First-principles data

Task: estimate the B3LYP-D4/C-PCM with 12 explicit outer waters result for [Ru(NH2OH)(H2O)5]²⁺(aq) (octahedral, singlet, ligand bound by 1 amine N, protonated at O on N; ligand, in any protonation state: hydroxylamine).
Answer: average Ru–N(amine) bond length 2.061 Å, mean ruthenium–oxygen distance for inner-sphere water ligands 2.158 Å, number of H-bonds donated to outer-shell waters 9 and total number of HBs accepted from the outer solvating waters 4